Calculated properties

At the MS1 level, monoclinic Cd₄S₃Se (Pc) (remark: doubtful: it includes the strain energy of another functional's geometry) shows an energy per atom referenced to the Pmn21 atomic arrangement of 1.015 meV atom⁻¹.
According to RPA@r2SCAN, monoclinic Li₂SOH₂ (Pm) has an energy per atom referenced to the Pmn21 atomic arrangement of 35.30 meV atom⁻¹.
At the PET-OMat-S (machine-learned potential) level, monoclinic InAuCoSb (P2/m) (Pm-type order, 67% pairs of dissimilar atoms) shows an energy per atom referenced to the Pmn21 atomic arrangement of 8.723 meV atom⁻¹.
According to N12, monoclinic RuPN (P2₁/c) (remark: doubtful: it includes the strain energy of another functional's geometry) has an energy per atom referenced to the Pmn21 atomic arrangement of 106.8 meV atom⁻¹.
According to PET-OMat-S+D3(BJ) (machine-learned potential), orthorhombic SnZnCu₂S₄ (Pmc2₁) has an energy per atom referenced to the Pmn21 atomic arrangement of 35.14 meV atom⁻¹.
At the HSE06+D3 level, orthorhombic SnSSe (Cmc2₁) shows an energy per atom referenced to the Pmn21 atomic arrangement of 10.22 meV atom⁻¹.
At the DFT-r2SCAN level, Pb3SnS4 (Pmma) (remark: doubtful: the cells may differ in a second way, such as a distortion that only some of them made, so their differences needn't come from the stated change) shows an energy per atom referenced to the Pmn21 atomic arrangement of 7.377 meV atom⁻¹.
At the PET-MAD-S 1.6 (machine-learned potential) level, monoclinic GaMg₂SbN₄ (Pm) shows an energy per atom referenced to the Pmn21 atomic arrangement of 66.97 meV atom⁻¹.
According to SCAN+rVV10, tetragonal TaLi₃O₄ (P4̄2₁m) has an energy per atom referenced to the Pmn21 atomic arrangement of 46.60 meV atom⁻¹.
According to DFT-HSE06, monoclinic Zn₄SSe₃ (Pc) has an energy per atom referenced to the Pmn21 atomic arrangement of 1.758 meV atom⁻¹.
According to PET-OMAD-S (machine-learned potential), orthorhombic InAgS₂ (Amm2) has an energy per atom referenced to the Pmn21 atomic arrangement of 14.98 meV atom⁻¹.